Simulation summary

Hf2 O8 Ti1 V1 (space group Pmmm), neutral point defect Ti(Hf) (site 2 of 2), pure-element reservoirs, 36-atom supercell by MS-B86bl (remark: doubtful: it includes the strain energy of another functional's geometry) -> defect formation enthalpy ΔH_f 1.24 eV
Ni1 Si1 Zr1 (space group Pnma), neutral point defect Ni(i), pure-element reservoirs, 24-atom supercell by HSE06 (remark: doubtful: it includes the strain energy of another functional's geometry) -> defect formation enthalpy ΔH_f 2.19 eV
Sc3Ag4Ge2 (space group P31m), neutral N interstitial, 27-atom cell, from the pure elements by PBEsol -> defect formation enthalpy ΔH_f -0.63 eV
As2 Se6 Sn3 (space group P-3), neutral point defect As(Sn) (8-fold site), pure-element reservoirs, 33-atom supercell by HSE06 (remark: doubtful: it includes the strain energy of another functional's geometry) -> defect formation enthalpy ΔH_f 2.20 eV
Cu7 Ge1 (space group Fm-3m), neutral point defect V(Ge), 32-atom supercell, Ge-rich conditions by r2SCAN+SOC -> defect formation enthalpy ΔH_f 1.21 eV
Ca2MnNi4As3 (space group P-4m2), neutral Ni vacancy (site 2 of 3), 30-atom cell, from the pure elements by r2SCAN+rVV10 (remark: not the ground state; doubtful: it includes the strain energy of another functional's geometry) -> defect formation enthalpy ΔH_f 0.63 eV
A15 Fe (space group Pm-3n), neutral Fe vacancy (14-fold site), 32-atom cell, from the pure elements by r²SCAN -> defect formation enthalpy ΔH_f 1.87 eV
Cd4 Se5 Te1 Zn2 (space group P3m1), neutral point defect Cd(Zn) (next to 4 Se), pure-element reservoirs, 36-atom supercell by PET-OMat-S (machine-learned potential) -> defect formation enthalpy ΔH_f -0.05 eV
Hf1 Pt1 Se6 Sn1, neutral point defect Se(Pt) in a sheet, pure-element reservoirs, 36-atom supercell by SevenNet-l3i5 (machine-learned potential) -> defect formation enthalpy ΔH_f 1.57 eV
Heusler NbCo2Al (space group Fm-3m), neutral point defect H(i), pure-element reservoirs, 32-atom supercell by PET-OMat-S (machine-learned potential) -> defect formation enthalpy ΔH_f 0.44 eV
Ir3Ge (space group I4/mcm), neutral Ir vacancy (13-fold site), 32-atom cell, Ir-rich by PBEsol -> defect formation enthalpy ΔH_f 1.51 eV
Sn3Ge2SiN8 (space group Cm), neutral Ge-on-Sn antisite (4-fold site), 28-atom cell, from the pure elements by r²SCAN -> defect formation enthalpy ΔH_f -0.19 eV